Calculated properties

The reaction MoO2Cl2 → MoO2Cl* + Cl* at a full inhibitor layer of butanethiol (bound by BuSH → C4H9S* + ½ H2; 7.0 per nm²) on bare Rh(111) (0.99 nm² cell, gas at 10 Pa) was studied in transition-state theory on optB88-vdW//r2SCAN+rVV10 (remark: not checked against measurements; an inhibitor lifts off the surface, over an unknown barrier; an unconfirmed saddle; includes a rearrangement of the surface; its electronic state is in doubt; r2SCAN+rVV10's magnetism here may be an artefact; the inhibitors move aside, over an unknown barrier; with estimated vibrations), where its k_B T² d ln k/dT for the reaction from the adsorbed state at 400 °C equals 1.45 eV, its log10[k(400 °C)/s⁻¹] for the adsorbed precursor state reacting equals 1.8 and its log10 of the site-normalised forward rate (s⁻¹) at 400 °C, reverse step neglected equals -7.3.
The reaction Ge-H* + SiCl4 → Ge-SiCl3* + HCl on Ge(100)-(2×1), with one H on each dimer atom (1.28 nm² cell) was studied in ωB97M-V//r2SCAN+rVV10 (remark: r2SCAN+rVV10 missed its lab check on barriers), where its transition-state energy relative to the adsorbed state equals 2.06 eV and its apparent barrier (transition state vs. separated reactants) equals 1.62 eV.
Within r2SCAN+rVV10, GaCl3 adsorbed on a full inhibitor layer of aniline (bound by aniline + OH* → C6H6N* + H2O; 4.5 per nm²) on a-Al2O3 slab with 7.2 surface OH per nm² (1.11 nm² of surface per supercell) (remark: not checked against measurements; one patch of a glass that a learned potential made; the slab has a lower form) is found to have an adsorption energy for molecular (undissociated) adsorption, negative if favourable of -0.65 eV.
Within optB88-vdW//r2SCAN+rVV10, the reaction Mn(iPr-amd)2 → Mn(iPr-amd)* + iPr-amd* (Mn(iPr-amd)2 = bis(N,N'-diisopropylacetamidinato)manganese) on bare Cu(111) slab (1.48 nm² of surface per supercell) (remark: not checked against measurements) is found to have a reaction energy with the products still adsorbed, referenced to the separated reactants of -2.26 eV.
The reaction O-H* + MoCl5 → O-MoCl4* + HCl at a full inhibitor layer of (dimethylamino)dimethyl(octyl)silane (bound by SiMe2(nOct)(NMe2) + H* → SiC10H23* + C2H7N; 2.8 per nm²), less one molecule per cell, on a-SiO2 slab with 4.1 surface OH per nm² (1.45 nm² slab cell, gas phase at 10 Pa) was studied in transition-state theory on rev-vdW-DF2//r2SCAN+rVV10 (remark: not checked against measurements; one patch of a glass that a learned potential made; the reference layer relaxed to a lower form; the slab has a lower form; with estimated vibrations), where its k_B T² d ln k/dT for the reaction from the adsorbed state at 400 °C equals 0.61 eV, its log10[k(400 °C)/s⁻¹] for the adsorbed precursor state reacting equals 6.1, its log10(k_−1/s⁻¹) for the reverse step at 400 °C equals 9.9 and its log10 of the reactive sticking probability at 400 °C equals -7.0.
Within transition-state theory on optB88-vdW//r2SCAN+rVV10, the reaction [C4H9S]* + Ru(tmm)(CO)3 → [C4H9S]Ru(tmm)(CO)2* + CO (Ru(tmm)(CO)3 = tricarbonyl(trimethylenemethane)ruthenium) at a full inhibitor layer of butanethiol (bound by BuSH → C4H9S* + H*; 2.5 per nm²), less one molecule per cell, on clean TiC(100) (1.21 nm² slab cell, gas phase at 10 Pa) (remark: not checked against measurements; with estimated vibrations) is found to have a base-10 logarithm of the per-site net rate in s⁻¹ at 150 °C, assuming no competing reactions of -7.4, a base-10 logarithm of the per-site net rate in s⁻¹ at 250 °C, assuming no competing reactions of -5.0 and a base-10 logarithm of the per-site net rate in s⁻¹ at 350 °C, assuming no competing reactions of -4.6.
The reaction C8H10N* + H2 → PhNMe2 + H* at a full inhibitor layer of N,N-dimethylaniline (bound by PhNMe2 → C8H10N* + ½ H2; 1.9 per nm²) on bare Ru(0001) (1.57 nm² cell) was studied in rev-vdW-DF2//r2SCAN+rVV10 (remark: r2SCAN+rVV10 missed its lab check on layers' densities and losses), where its reaction energy with the products still adsorbed, referenced to the separated reactants equals -0.67 eV, its reaction energy from the separated reactants to the separated products equals 1.42 eV and its ΔE_des (gaseous product) equals 2.08 eV.
Within r2SCAN+rVV10, tricarbonyl(trimethylenemethane)ruthenium adsorbed on a full inhibitor layer of diethyl sulfide (bound by Et2S → C2H5S* + C2H5*; 2.2 per nm²) on clean TiN(100) (1.78 nm² of surface per supercell) (remark: not checked against measurements) is found to have an adsorption energy for molecular (undissociated) adsorption, negative if favourable of -0.92 eV.
Within transition-state theory on optB88-vdW//r2SCAN+rVV10, the reaction O-[C4H12NSi]* + MoCl5 → O-MoCl4* + [C4H12NSi]Cl at a full inhibitor layer of bis(dimethylamino)dimethylsilane (bound by SiMe2(NMe2)2 + H* → SiC4H12N* + C2H7N; 2.0 per nm²), less one molecule per cell, on amorphous MoO3 with an OH density of 4.1 nm⁻², as a model of native Mo oxide (1.46 nm² slab cell, gas phase at 10 Pa) (remark: not checked against measurements; an unconfirmed saddle; one patch of a glass that a learned potential made; with estimated vibrations) is found to have a log10[k(400 °C)/s⁻¹] for the adsorbed precursor state reacting of 0.4.
HfCl4 adsorbed on a full inhibitor layer of phenylphosphonic acid (bound by PhPO3H2 → PC6H6O3* + ½ H2; 2.0 per nm²), less one molecule per cell, on bare W(110) slab (1.48 nm² slab cell, gas phase at 10 Pa) was studied in transition-state theory on r2SCAN+rVV10 (remark: not checked against measurements; with estimated vibrations), where its log10 θ_eq of the intact molecule at 250 °C, neglecting reactions equals 0.0.
Within transition-state theory on rev-vdW-DF2//r2SCAN+rVV10, the reaction Ru(EtCp)2 → C14H17Ru* + H* (by C-H scission; Ru(EtCp)2 = bis(ethylcyclopentadienyl)ruthenium) at a full inhibitor layer of butylphosphonic acid (bound by BuPO3H2 + OH* → PC4H10O3* + H2O; 3.8 per nm²) on disordered RuO2 layer on Ru(0001), with 3.8 OH per nm² (a model of ruthenium's native oxide) (1.57 nm² cell, gas at 10 Pa) (remark: not checked against measurements; its electronic state is in doubt; one patch of a glass that a learned potential made; with estimated vibrations) is found to have a log10[k(250 °C)/s⁻¹] for the adsorbed precursor state reacting of -12.4.
Within HSE06-D3(BJ)//r2SCAN+rVV10, the reaction N-H* + Cu(hfac)2 → N-Cu(hfac)* + Hhfac (Cu(hfac)2 = bis(hexafluoroacetylacetonato)copper) on a-Si3N4 surface bearing 4.3 NH2 groups and 4.3 NH groups per nm² (2.33 nm² of surface per supercell) (remark: r2SCAN+rVV10 missed its lab check on barriers; an unconfirmed saddle; its edge-sharing tetrahedra may be unusually reactive; one patch of a glass that a learned potential made; the saddle may be that of another motion; the slab has a lower form) is found to have an apparent barrier (transition state vs. separated reactants) of -0.16 eV.
The reaction C6H4N3* + H* → benzotriazole at a full inhibitor layer of benzotriazole (bound by benzotriazole + OH* → C6H4N3* + H2O; 4.2 per nm²) on a-HfO2 slab with 6.7 surface OH per nm² (1.19 nm² of surface per supercell) was studied in transition-state theory on HSE06-D3(BJ)//r2SCAN+rVV10 (remark: r2SCAN+rVV10 missed its lab check on layers' densities and losses; one patch of a glass that a learned potential made), where its Arrhenius parameter E_a for the forward rate constant at 250 °C equals 0.29 eV, its log10 of the forward reaction rate constant in s⁻¹, T = 250 °C equals 9.6, its log10(k_−1/s⁻¹) for the reverse step at 250 °C equals 11.8, its E_a,des of the gaseous product at 250 °C (Arrhenius) equals 0.96 eV and its log10 of the first-order rate constant for desorption of the gaseous product in s⁻¹ at 250 °C equals 8.1.
Within transition-state theory on optB88-vdW//r2SCAN+rVV10 (no better than guessing on published processes), the initial uptake of bis(N,N'-diisopropylacetamidinato)manganese with no inhibitor on bare Cu(111) surface versus a methylated amorphous SiO2 surface used to model SiOCH, with 2.8 Si-CH3 and 1.4 OH per nm² (at 10 Pa precursor) (remark: r2SCAN+rVV10 missed its lab check on sticking probabilities; first steps on ideal surfaces, not a film's selectivity; one patch of a glass that a learned potential made; the slab may have a lower form; this approach missed its lab check on selectivity; uptake on Cu(111) may be too high; uptake on SiOCH may be too high) is found to have a decadic logarithm of the uptake rate ratio r(Cu(111))/r(SiOCH) at 150 °C of 0.0, a decadic logarithm of the uptake rate ratio r(Cu(111))/r(SiOCH) at 250 °C of 0.0 and a decadic logarithm of the uptake rate ratio r(Cu(111))/r(SiOCH) at 350 °C of 0.0.
Within transition-state theory on rev-vdW-DF2//r2SCAN+rVV10, the reaction [C4H9S]* + Ta(NtBu)(NMe2)3 → NMe2* + [C4H9S]Ta(NtBu)(NMe2)2 (Ta(NtBu)(NMe2)3 = (tert-butylimido)tris(dimethylamido)tantalum) at a full inhibitor layer of butanethiol (bound by BuSH → C4H9S* + ½ H2; 5.9 per nm²), less one molecule per cell, on bare Mo(110) slab (1.54 nm² slab cell, gas phase at 10 Pa) (remark: not checked against measurements; a structure isn't fully relaxed; a surface atom is drawn up, over an unknown barrier; from a constrained structure, not a true saddle; its electronic state is in doubt; the final products' energy is unknown; with estimated vibrations) is found to have a base-10 logarithm of the per-site net rate in s⁻¹ at 150 °C, assuming no competing reactions of -79.3, a base-10 logarithm of the per-site net rate in s⁻¹ at 250 °C, assuming no competing reactions of -65.3 and a base-10 logarithm of the per-site net rate in s⁻¹ at 350 °C, assuming no competing reactions of -55.8.
HfCl4 adsorbed on hydroxylated rutile SnO2(110) (4.7 terminal and 4.7 bridging OH per nm²) (1.29 nm² slab cell, gas phase at 10 Pa) was studied in transition-state theory on ωB97M-V//r2SCAN+rVV10 (remark: not checked against measurements; sensitive to the slab's thickness), where its log10 θ_eq of the intact molecule at 250 °C, neglecting reactions equals 0.0.
The reaction Si-H* + Hf(OiPr)4 → Si-Hf(OiPr)3* + iPrOH (Hf(OiPr)4 = tetraisopropoxohafnium) on H-terminated Si(100)-(2×1), one H per surface dimer atom (2.36 nm² of surface per supercell) was studied in optB88-vdW//r2SCAN+rVV10 (remark: not checked against measurements), where its reaction energy with the products still adsorbed, referenced to the separated reactants equals -0.19 eV, its reaction energy from the separated reactants to the separated products equals 0.37 eV and its ΔE_des (gaseous product) equals 0.56 eV.
Within transition-state theory on r2SCAN+rVV10, the reaction O-[C3H9Si]* + Hf(NMe2)4 → O-Hf(NMe2)3* + [C3H9Si]NMe2 (Hf(NMe2)4 = tetrakis(dimethylamido)hafnium) at a full inhibitor layer of (dimethylamino)trimethylsilane (bound by SiMe3(NMe2) + H* → SiC3H9* + C2H7N; 3.3 per nm²), less one molecule per cell, on Si0.5Ge0.5(100) surface in which each Si–Ge dimer has OH on Si and H on Ge, with the OH alternating between the two sides of the row (1.22 nm² slab cell, gas phase at 10 Pa) (remark: not checked against measurements; from a constrained structure, not a true saddle; one random arrangement of the alloy; with estimated vibrations) is found to have a log10(ν / s⁻¹) of the reaction out of the adsorbed state at 250 °C of 8.8 and a log10[k(250 °C)/s⁻¹] for the adsorbed precursor state reacting of -14.3.
The reaction [C4H10O3P]* + Ru(tmm)(CO)3 → [C4H10O3P]Ru(tmm)(CO)2* + CO (Ru(tmm)(CO)3 = tricarbonyl(trimethylenemethane)ruthenium) at a full inhibitor layer of butylphosphonic acid (bound by BuPO3H2 → PC4H10O3* + ½ H2; 4.8 per nm²), less one molecule per cell, on bare Pt(111) (1.67 nm² cell) was studied in rev-vdW-DF2//r2SCAN+rVV10 (remark: not checked against measurements; the reference layer relaxed to a lower form), where its reaction energy with the products still adsorbed, referenced to the separated reactants equals 0.94 eV and its reaction energy from the separated reactants to the separated products equals 1.16 eV.
The reaction Hf(NMe2)4 → C8H23HfN4* + H* (by C-H scission, on the surface's metal atoms; Hf(NMe2)4 = tetrakis(dimethylamido)hafnium) at a full inhibitor layer of aniline (bound by aniline → C6H6N* + ½ H2; 3.9 per nm²), less one molecule per cell, on pristine cubic TaN(100), distorted (1.54 nm² of surface per supercell) was studied in r2SCAN+rVV10 (remark: not checked against measurements; from a constrained structure, not a true saddle; the ideal slab's distortion is peculiar to this cell), where its transition-state energy relative to the adsorbed state equals 1.16 eV.
The reaction [C6H6N]* + Ru(tmm)(CO)3 → [C6H6N]Ru(tmm)(CO)2* + CO (Ru(tmm)(CO)3 = tricarbonyl(trimethylenemethane)ruthenium) at a full inhibitor layer of aniline (bound by aniline + OH* → C6H6N* + H2O; 3.6 per nm²), less one molecule per cell, on OH-covered wurtzite CoO(0001) (5.7 bridging OH/nm²) as a model for the native oxide on Co (1.40 nm² of surface per supercell) was studied in HSE06-D3(BJ)//r2SCAN+rVV10 (remark: not checked against measurements; other bonds change too), where its reaction energy with the products still adsorbed, referenced to the separated reactants equals 1.40 eV and its reaction energy from the separated reactants to the separated products equals 1.54 eV.
An inhibitor layer of butanethiol (bound by BuSH → C4H9S* + ½ H2) on bare Ir(111) slab (1.59 nm² of surface per supercell) was studied in rev-vdW-DF2//r2SCAN+rVV10 (remark: r2SCAN+rVV10 missed its lab check on layers' densities and losses), where its saturation coverage θ_sat (filled until no sites remain or further molecules gain over 1.9 eV less than the first) equals 6.3 molecules per nm².
Within transition-state theory on optB88-vdW//r2SCAN+rVV10, the reaction [C6H5N]H* + CoCp(CO)2 → [C6H5N]Co(CO)2* + CpH (CoCp(CO)2 = dicarbonyl(cyclopentadienyl)cobalt) at a full inhibitor layer of aniline (bound by aniline → C6H6N* + ½ H2; 2.0 per nm²), less one molecule per cell, on bare Co(0001) slab (1.47 nm² slab cell, gas phase at 10 Pa) (remark: not checked against measurements; a structure isn't fully relaxed; other bonds change too; the product can fall back, so it assumes a further step that takes 1 s; with estimated vibrations) is found to have a base-10 logarithm of the per-site net rate in s⁻¹ at 150 °C, assuming no competing reactions of -3.2, a base-10 logarithm of the per-site net rate in s⁻¹ at 250 °C, assuming no competing reactions of -0.3 and a base-10 logarithm of the per-site net rate in s⁻¹ at 350 °C, assuming no competing reactions of 2.5.
The initial uptake of bis(acetylacetonato)dicarbonylruthenium with no inhibitor on Co native oxide, represented by wurtzite-structure CoO(0001) with a bridging OH density of 5.7 nm⁻², vs. amorphous SiO2 with an OH density of 4.1 nm⁻² (at 10 Pa precursor) was studied in transition-state theory on rev-vdW-DF2//r2SCAN+rVV10 (no better than guessing on published processes) (remark: this method missed its lab check on sticking probabilities; first steps on ideal surfaces, not a film's selectivity; one patch of a glass that a learned potential made; the limits are for a further step that takes 1 s or no time; the slab has a lower form; this approach missed its lab check on selectivity; this method nearly closes the oxide's gap; uptake on SiO2 is rough; uptake on oxidised Co may be too low), where its lower-bound log₁₀ uptake-rate ratio, oxidised Co/SiO2, at 150 °C equals -2.0, its lower-bound log₁₀ uptake-rate ratio, oxidised Co/SiO2, at 250 °C equals 1.5, its lower-bound log₁₀ uptake-rate ratio, oxidised Co/SiO2, at 350 °C equals -1.6, its upper limit of the base-10 logarithm of the uptake rate on oxidised cobalt relative to SiO2 at 150 °C equals 3.9, its upper limit of the base-10 logarithm of the uptake rate on oxidised cobalt relative to SiO2 at 250 °C equals 3.0 and its upper limit of the base-10 logarithm of the uptake rate on oxidised cobalt relative to SiO2 at 350 °C equals 1.8.
Bis(ethylcyclopentadienyl)ruthenium adsorbed on hydroxylated hexagonal La2O3(0001) slab with a surface OH concentration of 10.0 nm⁻² (1.20 nm² of surface per supercell) was studied in rev-vdW-DF2//r2SCAN+rVV10 (remark: not checked against measurements; the slab has a lower form; the surface has many forms, and lower ones may exist), where its adsorption energy for molecular (undissociated) adsorption, negative if favourable equals -0.81 eV.